Formula, Symmetry, System, Method, Remark, Result
C5H7AgO2, P21/c, -, r2SCAN+rVV10, -, "monolayer thickness excluding van der Waals radii 8.85 Å; interlayer d-spacing of the bulk 10.05 Å; d_min (interlayer, atom to atom) 2.26 Å"
K2Na4Be2O5, P42/mnm, Ba on K's site, HSE06, further charges may be stable, charge-state transition level (1+/0) referenced to the VBM 4.00 eV; charge-state transition level (1+/0) under the CBM 0.14 eV